First-principles data

When CuSiBO4 (I-4) is calculated with r2SCAN+U, the atomic volume is 10.0 Å^3/atom.
We ran r2SCAN+rVV10 on Na2LuIn3Te6 (P-3m1) and found that its atomic volume is 29.7 Å^3/atom.
We ran DFT-r2SCAN on AgZnSb (P-43m) and found that its atomic volume is 20.7 Å^3/atom.
When MgSi2P2Cl2 (R-3m) is calculated with r2SCAN+rVV10, the atomic volume is 21.2 Å^3/atom.
When PbY4Si3O13 (P63) is calculated with DFT-r2SCAN, the atomic volume is 12.6 Å^3/atom.
We ran DFT-r2SCAN on KScVO4F (Pna21) and found that its atomic volume is 16.5 Å^3/atom.
When LaPrFeN2 (Pnma) is calculated with DFT-r2SCAN, the atomic volume is 17.3 Å^3/atom.
When ordered CdGe0.5Si0.5As2 (I-4) is calculated with r2SCAN+rVV10, the atomic volume is 24.3 Å^3/atom.